Relaxed structures from a DFT study of Mn substituting for Al at the coincidence interface of RuAl(110) with O-terminated α-quartz SiO2(0001)

They can include metastable forms and reference structures, such as a clean host or a free molecule. Learned potentials proposed many of the starting structures, and made any amorphous part.

A periodic cell (Al65MnO72Ru66Si30, net moment 0.5 μB), relaxed in r2SCAN with the first 38 atoms held:
234
Lattice="0 8.4365 0 -14.9137 0 0 -0.4803 -0.4658 24.4985" pbc="T T T"
Si -7.204 1.386 21.048
Si -12.244 1.448 21.085
Si -4.684 5.603 21.059
Si -9.737 5.685 21.062
Si -2.287 1.564 21.209
Si -14.626 5.866 21.15
O -5.94 1.934 21.897
O -3.353 5.96 21.913
O -13.342 0.714 22.037
O -10.944 1.733 22.004
O -10.786 4.905 22.041
O -5.75 5.009 22.131
O -13.321 6.007 22.081
O -8.534 6.11 22.073
O -8.107 0.61 22.187
O -1.005 1.626 22.215
O -3.445 1.168 22.319
O -0.766 5.387 22.341
Al -2.356 5.418 23.339
Al -5.171 1.172 23.378
Al -14.395 1.254 23.397
Ru -10.044 3.383 23.498
Ru -6.549 3.363 23.513
Al -11.093 0.989 23.643
Al -8.234 5.227 23.639
Al -11.251 5.661 23.627
Ru -9.485 7.542 23.556
Ru -12.856 7.611 23.581
Ru -3.693 7.573 23.608
Al -8.305 1.555 23.715
Ru -0.801 3.388 23.709
Al -14.129 5.356 23.68
Ru -6.838 7.683 23.672
Al -2.236 1.227 23.808
Ru -3.743 3.349 23.796
Al -5.337 5.646 23.759
Ru -0.823 7.485 23.801
Ru -12.723 3.238 23.884
Ru -6.242 1.718 1.102
Ru -12.247 1.821 1.054
Ru -3.241 5.912 1.111
Ru -9.245 5.959 1.14
Ru -0.345 6.011 1.145
Ru -9.261 1.727 1.182
Ru -0.248 1.702 1.196
Ru -3.34 1.762 1.183
Al -7.768 3.843 1.164
Al -4.844 3.87 1.246
Ru -12.218 5.906 1.166
Ru -6.303 5.966 1.18
Al -10.74 8.049 1.156
Al -4.761 8.055 1.199
Al -1.743 3.821 1.295
Al -13.836 3.89 1.334
Al -10.623 3.869 1.318
Al -13.649 8.06 1.257
Al -7.78 8.067 1.258
Al -1.864 8.106 1.276
Al -13.692 1.733 3.318
Al -10.759 1.745 3.31
Al -7.732 1.721 3.285
Al -4.816 1.746 3.304
Al -1.791 1.728 3.295
Ru -9.217 3.829 3.349
Ru -3.291 3.838 3.312
Ru -12.231 3.85 3.335
Ru -6.292 3.86 3.292
Al -10.721 5.944 3.316
Al -4.753 5.948 3.272
Al -13.728 5.959 3.319
Al -7.792 5.97 3.309
Al -1.801 5.96 3.312
Ru -12.206 8.054 3.304
Ru -9.266 8.07 3.309
Ru -6.261 8.054 3.32
Ru -3.309 8.069 3.309
Ru -0.291 8.061 3.302
Ru -0.31 3.844 3.38
Ru -6.268 1.739 5.427
Ru -3.294 1.74 5.391
Ru -0.285 1.74 5.419
Ru -9.242 1.756 5.442
Al -10.776 3.841 5.423
Al -1.823 3.848 5.439
Al -7.714 3.85 5.431
Al -4.787 3.854 5.39
Ru -6.262 5.964 5.396
Ru -3.279 5.965 5.408
Ru -0.311 5.955 5.438
Al -13.749 8.056 5.401
Al -10.708 8.068 5.42
Al -7.789 8.067 5.418
Al -4.765 8.071 5.426
Al -1.781 8.074 5.381
Ru -12.24 1.71 5.456
Al -13.679 3.853 5.457
Ru -9.256 5.932 5.465
Ru -12.223 5.977 5.469
Al -1.804 1.761 7.448
Al -10.763 1.736 7.499
Al -7.74 1.714 7.526
Al -4.736 1.746 7.534
Ru -0.301 3.845 7.517
Ru -3.343 3.862 7.514
Al -13.761 5.926 7.515
Al -7.726 5.992 7.485
Al -4.758 5.983 7.462
Ru -6.27 8.087 7.505
Ru -3.206 8.074 7.496
Al -13.724 1.769 7.553
Ru -9.211 3.843 7.577
Ru -6.285 3.839 7.588
Al -10.745 5.951 7.57
Al -1.796 5.96 7.571
Ru -12.276 8.058 7.57
Ru -0.276 8.071 7.583
Ru -12.152 3.85 7.686
Ru -9.327 8.065 7.653
Al -4.7 8.2 9.426
Al -1.846 3.967 9.468
Ru -9.289 1.659 9.595
Al -13.925 3.793 9.633
Ru -9.155 6.031 9.63
Ru -6.212 5.952 9.595
Ru -0.409 1.71 9.657
Ru -12.197 1.799 9.732
Ru -6.216 1.788 9.713
Al -4.737 3.826 9.691
Ru -7.836 3.882 9.679
Ru -12.361 5.843 9.696
Al -1.794 7.983 9.696
Ru -13.651 8.06 9.685
Al -7.552 8.094 9.661
Ru -3.103 1.775 9.761
Ru -10.421 3.873 9.825
Ru -3.402 6.016 9.759
Ru -0.285 5.952 9.796
Ru -11.028 8.038 9.77
Al -7.808 1.862 11.519
Ru -12.24 3.597 11.508
Ru -9.276 7.877 11.466
Al -10.824 5.9 11.636
Al -4.881 6.729 11.607
Al -4.667 1.56 11.701
Al -2.001 5.647 11.737
Mn -13.855 1.109 11.813
Al -1.404 2.591 11.784
Al -7.577 5.927 11.752
Al -10.496 1.82 11.938
Al -13.623 6.305 12.029
O -4.655 -0.041 12.648
O -2.295 3.973 12.638
O -7.609 4.551 12.811
O -8.927 2.399 12.884
O -13.549 4.643 12.896
O -6.29 6.691 12.884
O -14.482 7.773 12.857
O -14.982 2.43 13.042
O -11.94 6.63 12.957
O -10.448 0.388 13.061
O -4.557 2.647 13.06
O -1.892 6.586 13.19
Si -3.487 3.594 13.747
Si -8.408 3.644 13.817
Si -5.713 7.9 13.814
Si -14.102 3.504 13.916
Si -0.865 7.592 13.866
Si -11.236 7.728 13.945
O -6.804 0.545 14.304
O -1.687 0.502 14.308
O -4.2 4.924 14.33
O -9.644 4.427 14.529
O -12.936 2.69 14.737
O -12.362 0.103 14.774
O -2.726 2.846 14.959
O -7.457 3.012 14.972
O -14.992 4.336 14.974
O -10.216 6.972 14.959
O -4.963 7.297 15.104
O -15.16 7.003 15.243
Si -2.109 1.48 15.534
Si -12.352 1.468 15.644
Si -7.081 1.564 15.566
Si -9.674 5.611 15.646
Si -4.474 5.842 15.635
Si -14.684 5.624 15.901
O -10.837 1.751 16.151
O -13.109 5.717 16.236
O -8.176 5.826 16.221
O -5.722 1.685 16.418
O -0.79 1.851 16.378
O -3.089 6.022 16.44
O -8.306 1.024 16.473
O -3.2 0.848 16.554
O -5.625 5.224 16.596
O -13.257 1.192 16.949
O -10.64 5.166 16.862
Si -9.709 1.312 17.241
Si -7.063 5.409 17.33
O -0.598 5.412 17.261
Si -4.556 1.131 17.389
Si -12.11 5.427 17.471
Si -14.733 1.372 17.562
Si -2.151 5.536 17.657
O -10.119 -0.052 18.019
O -4.998 -0.258 18.067
O -7.468 4.038 18.091
O -2.62 4.078 18.13
O -0.374 -0.011 18.182
O -9.564 2.511 18.314
O -12.619 4.116 18.265
O -6.999 6.577 18.447
O -12.088 6.692 18.474
O -4.342 2.201 18.587
O -14.676 2.491 18.725
O -2.219 6.614 18.861
Si -8.571 3.478 19.15
Si -6.027 7.629 19.184
Si -11.09 7.764 19.163
Si -3.555 3.428 19.258
Si -13.649 3.554 19.376
Si -1.237 7.781 19.381
O -6.886 0.397 19.812
O -11.958 0.528 19.793
O -4.545 4.545 19.842
O -9.352 4.717 19.82
O -14.524 4.752 20.006
O -2.176 0.453 20.068
O -7.921 2.657 20.366
O -10.286 7.041 20.36
O -5.211 6.97 20.395
O -2.624 2.959 20.503
O -15.128 7.24 20.502
O -12.831 2.861 20.57

A periodic cell (Al65MnO72Ru66Si30, net moment 2.2 μB), relaxed in r2SCAN with the first 38 atoms held:
234
Lattice="0 8.4365 0 -14.9137 0 0 -0.4803 -0.4658 24.4985" pbc="T T T"
Si -7.204 1.386 21.048
Si -12.244 1.448 21.085
Si -4.684 5.603 21.059
Si -9.737 5.685 21.062
Si -2.287 1.564 21.209
Si -14.626 5.866 21.15
O -5.94 1.934 21.897
O -3.353 5.96 21.913
O -13.342 0.714 22.037
O -10.944 1.733 22.004
O -10.786 4.905 22.041
O -5.75 5.009 22.131
O -13.321 6.007 22.081
O -8.534 6.11 22.073
O -8.107 0.61 22.187
O -1.005 1.626 22.215
O -3.445 1.168 22.319
O -0.766 5.387 22.341
Al -2.356 5.418 23.339
Al -5.171 1.172 23.378
Al -14.395 1.254 23.397
Ru -10.044 3.383 23.498
Ru -6.549 3.363 23.513
Al -11.093 0.989 23.643
Al -8.234 5.227 23.639
Al -11.251 5.661 23.627
Ru -9.485 7.542 23.556
Ru -12.856 7.611 23.581
Ru -3.693 7.573 23.608
Al -8.305 1.555 23.715
Ru -0.801 3.388 23.709
Al -14.129 5.356 23.68
Ru -6.838 7.683 23.672
Al -2.236 1.227 23.808
Ru -3.743 3.349 23.796
Al -5.337 5.646 23.759
Ru -0.823 7.485 23.801
Ru -12.723 3.238 23.884
Ru -6.242 1.715 1.102
Ru -12.247 1.82 1.054
Ru -3.241 5.907 1.11
Ru -9.247 5.957 1.141
Ru -0.345 6.009 1.146
Ru -9.262 1.724 1.183
Ru -0.248 1.699 1.197
Ru -3.342 1.762 1.182
Al -7.769 3.842 1.165
Al -4.849 3.868 1.247
Ru -12.218 5.904 1.168
Ru -6.304 5.964 1.18
Al -10.741 8.048 1.156
Al -4.76 8.051 1.199
Al -1.739 3.818 1.296
Al -13.836 3.889 1.335
Al -10.624 3.866 1.319
Al -13.649 8.057 1.257
Al -7.781 8.065 1.259
Al -1.866 8.104 1.275
Al -13.69 1.726 3.324
Al -10.76 1.739 3.317
Al -7.737 1.715 3.29
Al -4.818 1.742 3.306
Al -1.794 1.723 3.297
Ru -12.231 3.842 3.337
Ru -3.293 3.833 3.309
Ru -6.297 3.854 3.293
Al -10.724 5.937 3.322
Al -4.754 5.943 3.271
Al -13.729 5.952 3.321
Al -7.793 5.965 3.31
Al -1.801 5.955 3.314
Ru -12.207 8.048 3.304
Ru -6.262 8.049 3.319
Ru -9.268 8.065 3.309
Ru -3.31 8.064 3.309
Ru -0.293 8.056 3.299
Ru -9.219 3.824 3.351
Ru -0.31 3.837 3.381
Ru -6.272 1.732 5.429
Ru -3.297 1.732 5.393
Ru -0.288 1.73 5.421
Al -10.777 3.829 5.43
Al -7.718 3.841 5.434
Al -4.79 3.846 5.386
Al -1.829 3.839 5.434
Ru -0.31 5.945 5.441
Ru -6.262 5.956 5.394
Ru -3.28 5.958 5.406
Al -13.753 8.045 5.392
Al -10.706 8.053 5.416
Al -7.788 8.059 5.415
Al -4.771 8.064 5.427
Al -1.782 8.066 5.382
Ru -12.238 1.695 5.472
Ru -9.249 1.747 5.455
Al -13.68 3.838 5.456
Ru -9.256 5.92 5.466
Ru -12.227 5.959 5.475
Al -10.775 1.717 7.538
Al -7.742 1.701 7.533
Al -4.744 1.737 7.535
Al -1.809 1.748 7.453
Ru -0.309 3.835 7.508
Ru -3.352 3.856 7.51
Al -13.753 5.905 7.538
Al -7.723 5.977 7.481
Al -4.759 5.977 7.463
Ru -12.277 8.039 7.548
Ru -6.276 8.078 7.509
Ru -3.213 8.067 7.494
Al -13.737 1.752 7.565
Ru -9.213 3.827 7.591
Ru -6.288 3.831 7.59
Al -10.743 5.927 7.565
Al -1.799 5.953 7.567
Ru -9.323 8.048 7.645
Ru -0.269 8.054 7.578
Ru -12.166 3.819 7.695
Al -4.705 8.192 9.428
Al -1.853 3.961 9.453
Ru -9.283 1.632 9.618
Al -13.939 3.805 9.612
Ru -6.21 5.946 9.596
Ru -9.157 6.015 9.623
Ru -0.407 1.7 9.674
Ru -6.224 1.779 9.723
Al -4.744 3.824 9.692
Ru -7.832 3.874 9.689
Ru -12.289 5.795 9.722
Ru -13.616 7.999 9.683
Ru -11.01 8.025 9.723
Al -1.787 7.991 9.675
Al -7.563 8.074 9.675
Ru -12.29 1.764 9.847
Ru -3.13 1.777 9.758
Ru -10.435 3.842 9.816
Ru -0.284 5.945 9.793
Ru -3.394 6.016 9.764
Al -7.799 1.803 11.54
Ru -12.264 3.57 11.499
Ru -9.324 7.887 11.461
Al -4.88 6.725 11.608
Al -4.665 1.571 11.708
Al -1.475 2.594 11.731
Mn -10.703 5.707 11.737
Al -1.963 5.66 11.727
Al -7.589 5.958 11.745
Al -14.086 1.089 11.769
Al -10.481 1.842 11.95
Al -13.557 6.315 11.97
O -4.648 -0.032 12.653
O -2.261 3.987 12.659
O -7.633 4.576 12.804
O -14.48 8.022 12.81
O -8.911 2.387 12.899
O -13.549 4.637 12.856
O -6.289 6.702 12.883
O -10.48 0.391 13.043
O -14.925 2.374 12.967
O -12.013 6.659 12.977
O -4.536 2.663 13.066
O -1.81 6.647 13.143
Si -3.473 3.617 13.752
Si -8.402 3.65 13.815
Si -0.83 7.678 13.841
Si -5.715 7.913 13.81
Si -14.08 3.487 13.873
Si -11.265 7.73 13.935
O -1.688 0.533 14.344
O -6.802 0.565 14.295
O -4.184 4.958 14.313
O -9.65 4.42 14.524
O -12.929 2.687 14.718
O -12.352 0.107 14.81
O -14.992 4.317 14.917
O -10.221 6.965 14.925
O -2.731 2.88 14.985
O -7.442 3.032 14.97
O -15.053 7.006 15.142
O -4.977 7.314 15.109
Si -2.117 1.515 15.564
Si -7.08 1.579 15.563
Si -9.679 5.615 15.631
Si -4.484 5.857 15.628
Si -12.345 1.483 15.651
Si -14.669 5.613 15.836
O -10.835 1.78 16.158
O -13.102 5.671 16.213
O -8.18 5.833 16.206
O -5.728 1.691 16.424
O -0.796 1.883 16.403
O -3.105 6.04 16.441
O -8.311 1.038 16.462
O -3.205 0.865 16.569
O -5.633 5.222 16.578
O -10.634 5.174 16.857
O -13.258 1.227 16.954
Si -9.709 1.322 17.242
O -0.611 5.438 17.183
Si -7.069 5.413 17.317
Si -4.563 1.142 17.399
Si -12.109 5.423 17.462
Si -14.731 1.39 17.574
Si -2.147 5.546 17.636
O -10.124 -0.046 18.011
O -4.997 -0.249 18.076
O -7.473 4.043 18.081
O -2.604 4.087 18.125
O -0.365 -0.001 18.181
O -9.56 2.511 18.323
O -12.607 4.119 18.273
O -6.998 6.581 18.433
O -12.098 6.703 18.448
O -4.344 2.218 18.589
O -14.673 2.499 18.744
O -2.196 6.614 18.848
Si -8.566 3.482 19.151
Si -6.032 7.629 19.185
Si -11.096 7.765 19.153
Si -3.542 3.439 19.255
Si -13.639 3.561 19.383
Si -1.228 7.787 19.38
O -6.894 0.395 19.812
O -11.961 0.529 19.79
O -4.534 4.555 19.836
O -9.346 4.718 19.822
O -14.52 4.762 19.997
O -2.174 0.453 20.066
O -10.296 7.033 20.347
O -7.909 2.662 20.364
O -5.219 6.968 20.396
O -2.616 2.96 20.499
O -15.124 7.244 20.504
O -12.826 2.867 20.579

A periodic cell (Al65MnO72Ru66Si30, net moment 5.9 μB), relaxed in r2SCAN with the first 38 atoms held:
234
Lattice="0 8.4365 0 -14.9137 0 0 -0.4803 -0.4658 24.4985" pbc="T T T"
Si -7.204 1.386 21.048
Si -12.244 1.448 21.085
Si -4.684 5.603 21.059
Si -9.737 5.685 21.062
Si -2.287 1.564 21.209
Si -14.626 5.866 21.15
O -5.94 1.934 21.897
O -3.353 5.96 21.913
O -13.342 0.714 22.037
O -10.944 1.733 22.004
O -10.786 4.905 22.041
O -5.75 5.009 22.131
O -13.321 6.007 22.081
O -8.534 6.11 22.073
O -8.107 0.61 22.187
O -1.005 1.626 22.215
O -3.445 1.168 22.319
O -0.766 5.387 22.341
Al -2.356 5.418 23.339
Al -5.171 1.172 23.378
Al -14.395 1.254 23.397
Ru -10.044 3.383 23.498
Ru -6.549 3.363 23.513
Al -11.093 0.989 23.643
Al -8.234 5.227 23.639
Al -11.251 5.661 23.627
Ru -9.485 7.542 23.556
Ru -12.856 7.611 23.581
Ru -3.693 7.573 23.608
Al -8.305 1.555 23.715
Ru -0.801 3.388 23.709
Al -14.129 5.356 23.68
Ru -6.838 7.683 23.672
Al -2.236 1.227 23.808
Ru -3.743 3.349 23.796
Al -5.337 5.646 23.759
Ru -0.823 7.485 23.801
Ru -12.723 3.238 23.884
Ru -6.245 1.715 1.103
Ru -12.247 1.818 1.054
Ru -3.242 5.91 1.109
Ru -9.246 5.957 1.141
Ru -0.346 6.008 1.144
Ru -9.261 1.724 1.183
Ru -0.248 1.699 1.196
Ru -3.34 1.76 1.183
Al -7.768 3.842 1.163
Al -4.848 3.867 1.247
Ru -12.218 5.904 1.166
Ru -6.303 5.965 1.179
Al -10.741 8.048 1.157
Al -4.76 8.053 1.2
Al -1.743 3.817 1.294
Al -13.836 3.887 1.334
Al -10.623 3.866 1.321
Al -13.648 8.058 1.258
Al -7.781 8.065 1.26
Al -1.864 8.104 1.275
Al -13.691 1.726 3.322
Al -10.759 1.74 3.315
Al -7.736 1.714 3.29
Al -4.817 1.741 3.304
Al -1.792 1.724 3.295
Ru -12.232 3.841 3.336
Ru -3.294 3.833 3.311
Ru -6.297 3.854 3.296
Al -10.724 5.935 3.318
Al -4.756 5.944 3.271
Al -13.729 5.952 3.317
Al -7.79 5.967 3.307
Al -1.802 5.954 3.311
Ru -12.204 8.048 3.307
Ru -9.27 8.065 3.312
Ru -6.264 8.05 3.32
Ru -3.307 8.064 3.307
Ru -0.292 8.056 3.3
Ru -9.215 3.824 3.354
Ru -0.31 3.837 3.379
Ru -6.271 1.73 5.43
Ru -3.295 1.736 5.39
Ru -0.287 1.732 5.421
Al -10.776 3.831 5.429
Al -7.718 3.842 5.439
Al -4.794 3.848 5.39
Al -1.826 3.84 5.436
Ru -0.312 5.945 5.434
Ru -6.265 5.963 5.4
Ru -3.281 5.958 5.404
Al -13.75 8.045 5.397
Al -10.706 8.054 5.427
Al -7.794 8.062 5.421
Al -4.762 8.066 5.417
Al -1.782 8.068 5.38
Ru -12.239 1.696 5.466
Ru -9.247 1.747 5.454
Al -13.678 3.84 5.458
Ru -9.252 5.926 5.461
Ru -12.228 5.959 5.464
Al -10.782 1.716 7.526
Al -7.743 1.705 7.536
Al -4.738 1.744 7.527
Al -1.808 1.753 7.452
Ru -0.305 3.836 7.511
Ru -3.348 3.86 7.509
Al -13.76 5.909 7.522
Al -10.748 5.929 7.537
Al -7.735 5.98 7.487
Al -4.759 5.977 7.462
Ru -6.272 8.081 7.505
Ru -3.215 8.071 7.489
Al -13.728 1.753 7.564
Ru -9.215 3.824 7.596
Ru -6.285 3.837 7.601
Al -1.799 5.957 7.562
Ru -12.273 8.034 7.556
Ru -0.275 8.061 7.575
Ru -12.159 3.816 7.699
Ru -9.307 8.059 7.695
Al -4.702 8.199 9.424
Al -1.852 3.967 9.452
Ru -9.311 1.649 9.608
Al -13.928 3.815 9.624
Ru -9.205 6.007 9.6
Ru -6.226 5.965 9.587
Ru -0.404 1.713 9.672
Ru -6.221 1.787 9.706
Al -4.733 3.835 9.698
Ru -7.827 3.877 9.698
Ru -12.314 5.832 9.675
Ru -13.638 8.03 9.679
Al -1.789 7.997 9.671
Mn -7.542 8.07 9.733
Ru -3.13 1.785 9.757
Ru -10.416 3.858 9.845
Ru -0.296 5.948 9.791
Ru -3.401 6.021 9.761
Ru -11.026 8.04 9.751
Ru -12.277 1.777 9.857
Al -7.811 1.803 11.526
Ru -12.222 3.597 11.506
Ru -9.3 7.905 11.459
Al -10.815 5.906 11.644
Al -4.897 6.729 11.599
Al -4.664 1.573 11.704
Al -1.48 2.596 11.73
Al -1.97 5.666 11.726
Al -7.61 5.974 11.747
Al -14.075 1.1 11.777
Al -13.605 6.28 11.934
Al -10.49 1.833 11.976
O -4.661 -0.03 12.645
O -2.265 3.99 12.656
O -7.654 4.582 12.79
O -14.474 8.018 12.804
O -8.912 2.385 12.897
O -13.551 4.635 12.866
O -11.981 6.639 12.947
O -6.287 6.688 12.891
O -14.932 2.372 12.966
O -10.47 0.386 13.072
O -4.542 2.666 13.061
O -1.809 6.648 13.144
Si -3.476 3.616 13.75
Si -8.404 3.65 13.809
Si -0.823 7.674 13.839
Si -5.717 7.908 13.809
Si -14.082 3.48 13.875
Si -11.257 7.716 13.945
O -1.679 0.529 14.348
O -6.806 0.556 14.296
O -4.184 4.955 14.317
O -9.647 4.4 14.544
O -12.935 2.666 14.714
O -12.364 0.081 14.806
O -14.99 4.307 14.925
O -10.231 6.945 14.941
O -2.731 2.873 14.977
O -7.427 3.032 14.953
O -15.044 6.997 15.136
O -4.969 7.315 15.107
Si -12.352 1.462 15.646
Si -2.116 1.512 15.563
Si -7.079 1.58 15.556
Si -9.677 5.599 15.644
Si -4.48 5.859 15.629
Si -14.664 5.607 15.838
O -10.842 1.76 16.152
O -13.096 5.663 16.213
O -8.178 5.83 16.212
O -5.727 1.689 16.42
O -0.799 1.886 16.407
O -3.1 6.04 16.44
O -8.312 1.047 16.457
O -3.205 0.863 16.567
O -5.629 5.226 16.582
O -10.63 5.163 16.873
O -13.263 1.212 16.951
Si -9.71 1.321 17.238
O -0.607 5.44 17.185
Si -7.066 5.411 17.321
Si -4.564 1.142 17.396
Si -12.107 5.42 17.466
Si -14.734 1.386 17.575
Si -2.145 5.545 17.637
O -10.117 -0.046 18.015
O -4.997 -0.249 18.076
O -7.469 4.041 18.084
O -2.602 4.086 18.123
O -0.371 -0.004 18.18
O -9.564 2.516 18.315
O -12.609 4.118 18.279
O -6.996 6.58 18.437
O -12.096 6.705 18.446
O -4.344 2.219 18.585
O -14.671 2.494 18.745
O -2.197 6.61 18.851
Si -8.568 3.481 19.149
Si -6.03 7.63 19.185
Si -11.095 7.766 19.153
Si -3.542 3.439 19.253
Si -13.641 3.559 19.386
Si -1.23 7.784 19.381
O -6.892 0.395 19.813
O -11.96 0.531 19.789
O -4.533 4.555 19.836
O -9.346 4.718 19.822
O -14.523 4.76 19.999
O -2.176 0.451 20.068
O -10.297 7.033 20.348
O -7.915 2.658 20.362
O -5.216 6.969 20.396
O -2.616 2.959 20.497
O -15.123 7.244 20.503
O -12.827 2.868 20.583

A periodic cell (Al65MnO72Ru66Si30, net moment 3.9 μB), relaxed in r2SCAN with the first 38 atoms held:
234
Lattice="0 8.4365 0 -14.9137 0 0 -0.4803 -0.4658 24.4985" pbc="T T T"
Si -7.204 1.386 21.048
Si -12.244 1.448 21.085
Si -4.684 5.603 21.059
Si -9.737 5.685 21.062
Si -2.287 1.564 21.209
Si -14.626 5.866 21.15
O -5.94 1.934 21.897
O -3.353 5.96 21.913
O -13.342 0.714 22.037
O -10.944 1.733 22.004
O -10.786 4.905 22.041
O -5.75 5.009 22.131
O -13.321 6.007 22.081
O -8.534 6.11 22.073
O -8.107 0.61 22.187
O -1.005 1.626 22.215
O -3.445 1.168 22.319
O -0.766 5.387 22.341
Al -2.356 5.418 23.339
Al -5.171 1.172 23.378
Al -14.395 1.254 23.397
Ru -10.044 3.383 23.498
Ru -6.549 3.363 23.513
Al -11.093 0.989 23.643
Al -8.234 5.227 23.639
Al -11.251 5.661 23.627
Ru -9.485 7.542 23.556
Ru -12.856 7.611 23.581
Ru -3.693 7.573 23.608
Al -8.305 1.555 23.715
Ru -0.801 3.388 23.709
Al -14.129 5.356 23.68
Ru -6.838 7.683 23.672
Al -2.236 1.227 23.808
Ru -3.743 3.349 23.796
Al -5.337 5.646 23.759
Ru -0.823 7.485 23.801
Ru -12.723 3.238 23.884
Ru -6.24 1.717 1.103
Ru -12.248 1.822 1.054
Ru -3.242 5.911 1.11
Ru -9.245 5.959 1.141
Ru -0.343 6.012 1.147
Ru -9.261 1.727 1.182
Ru -0.248 1.7 1.198
Ru -3.341 1.763 1.183
Al -7.767 3.843 1.164
Al -4.847 3.871 1.248
Ru -12.217 5.906 1.167
Ru -6.303 5.967 1.179
Al -10.74 8.049 1.156
Al -4.76 8.053 1.201
Al -1.738 3.821 1.298
Al -13.837 3.891 1.335
Al -10.622 3.869 1.318
Al -13.648 8.061 1.256
Al -7.779 8.068 1.259
Al -1.865 8.106 1.276
Al -13.695 1.733 3.327
Al -10.754 1.744 3.313
Al -7.735 1.72 3.289
Al -4.812 1.747 3.312
Al -1.793 1.731 3.303
Ru -12.229 3.846 3.334
Ru -9.215 3.829 3.349
Ru -3.291 3.84 3.312
Ru -6.294 3.858 3.292
Al -10.723 5.943 3.318
Al -4.755 5.949 3.272
Al -13.726 5.959 3.319
Al -7.788 5.97 3.309
Al -1.801 5.961 3.309
Ru -12.206 8.057 3.303
Ru -9.266 8.068 3.309
Ru -6.26 8.057 3.321
Ru -3.307 8.071 3.311
Ru -0.293 8.063 3.301
Ru -0.309 3.845 3.384
Ru -6.27 1.74 5.43
Ru -3.29 1.739 5.406
Ru -0.29 1.736 5.435
Al -10.772 3.839 5.424
Al -7.716 3.85 5.432
Al -1.825 3.848 5.435
Al -4.788 3.855 5.384
Ru -6.26 5.964 5.398
Ru -3.276 5.974 5.405
Ru -0.314 5.964 5.433
Al -13.749 8.055 5.396
Al -10.707 8.062 5.415
Al -7.786 8.068 5.418
Al -4.767 8.075 5.429
Al -1.78 8.079 5.388
Ru -12.235 1.705 5.462
Ru -9.246 1.754 5.455
Al -13.674 3.85 5.453
Ru -9.25 5.931 5.461
Ru -12.224 5.969 5.466
Al -10.78 1.723 7.533
Al -7.741 1.71 7.536
Al -4.746 1.748 7.531
Al -13.713 1.768 7.549
Al -1.804 1.771 7.496
Ru -3.353 3.871 7.506
Ru -0.297 3.855 7.5
Al -13.756 5.921 7.514
Al -7.729 5.991 7.485
Al -4.757 5.99 7.462
Ru -12.277 8.042 7.549
Ru -6.269 8.086 7.513
Ru -3.189 8.079 7.516
Ru -9.21 3.832 7.585
Ru -6.287 3.842 7.586
Al -10.74 5.938 7.552
Al -1.8 5.962 7.571
Ru -9.327 8.064 7.647
Ru -0.291 8.071 7.623
Ru -12.146 3.829 7.694
Al -1.839 3.948 9.442
Al -4.689 8.193 9.436
Ru -9.298 1.66 9.615
Al -13.904 3.842 9.607
Ru -9.169 6.024 9.617
Ru -6.216 5.96 9.596
Ru -6.222 1.784 9.719
Ru -0.339 1.756 9.651
Al -4.768 3.843 9.695
Ru -7.821 3.884 9.685
Ru -12.322 5.851 9.677
Ru -13.632 8.042 9.677
Ru -11.003 8.054 9.734
Al -7.564 8.092 9.665
Ru -3.179 1.817 9.751
Ru -10.397 3.876 9.836
Ru -3.392 6 9.752
Ru -0.296 5.957 9.777
Mn -1.793 8.073 9.805
Ru -12.28 1.782 9.864
Al -7.803 1.849 11.529
Ru -12.217 3.596 11.489
Ru -9.283 7.884 11.478
Al -10.822 5.919 11.636
Al -4.871 6.723 11.606
Al -4.645 1.564 11.72
Al -1.543 2.528 11.695
Al -1.971 5.639 11.724
Al -14.115 1.084 11.781
Al -7.59 5.945 11.752
Al -13.611 6.28 11.937
Al -10.486 1.821 11.973
O -2.272 3.965 12.641
O -4.65 -0.041 12.658
O -13.564 4.622 12.847
O -7.631 4.566 12.809
O -14.483 7.991 12.808
O -8.916 2.389 12.901
O -11.983 6.636 12.947
O -6.285 6.69 12.881
O -14.947 2.348 12.963
O -10.461 0.381 13.076
O -4.555 2.655 13.083
O -1.814 6.622 13.145
Si -3.474 3.605 13.749
Si -8.404 3.646 13.822
Si -0.832 7.651 13.845
Si -5.718 7.901 13.813
Si -14.095 3.463 13.858
Si -11.257 7.715 13.945
O -6.807 0.548 14.3
O -4.175 4.949 14.317
O -1.689 0.506 14.35
O -9.647 4.404 14.546
O -12.939 2.662 14.701
O -12.366 0.08 14.802
O -14.992 4.296 14.915
O -10.232 6.945 14.943
O -2.724 2.865 14.974
O -7.438 3.021 14.969
O -15.05 6.982 15.143
O -4.976 7.303 15.111
Si -12.352 1.463 15.638
Si -2.115 1.501 15.562
Si -7.081 1.568 15.562
Si -9.676 5.601 15.647
Si -4.478 5.848 15.63
Si -14.664 5.588 15.836
O -10.84 1.759 16.144
O -13.096 5.65 16.21
O -8.175 5.83 16.213
O -5.727 1.68 16.423
O -0.794 1.873 16.399
O -3.099 6.037 16.441
O -8.312 1.032 16.464
O -3.203 0.86 16.572
O -5.627 5.215 16.583
O -13.257 1.215 16.948
O -10.627 5.165 16.877
Si -9.713 1.318 17.236
O -0.605 5.42 17.184
Si -7.063 5.407 17.321
Si -4.562 1.138 17.399
Si -12.107 5.417 17.467
Si -14.729 1.384 17.571
Si -2.142 5.539 17.637
O -10.125 -0.047 18.013
O -4.994 -0.253 18.079
O -7.471 4.038 18.085
O -2.605 4.082 18.125
O -0.363 -0.005 18.182
O -9.566 2.514 18.312
O -12.605 4.116 18.283
O -6.992 6.576 18.437
O -12.103 6.704 18.445
O -4.347 2.216 18.589
O -14.671 2.496 18.739
O -2.189 6.608 18.848
Si -8.57 3.478 19.148
Si -6.029 7.628 19.187
Si -11.1 7.764 19.152
Si -3.545 3.437 19.254
Si -13.643 3.558 19.386
Si -1.227 7.785 19.38
O -6.892 0.394 19.813
O -11.962 0.53 19.79
O -4.534 4.555 19.836
O -9.347 4.716 19.823
O -14.524 4.76 19.999
O -2.174 0.451 20.067
O -10.299 7.03 20.346
O -7.917 2.656 20.361
O -5.217 6.97 20.4
O -2.618 2.959 20.498
O -15.122 7.245 20.506
O -12.831 2.866 20.584
